formula & space group & case & method & calculated band gap Eg [eV] \\
\hline
NbW2MoS8 & P3m1 & biaxially strained by -0.5% in the (0001) plane & rev-vdW-DF2 & 0.00 \\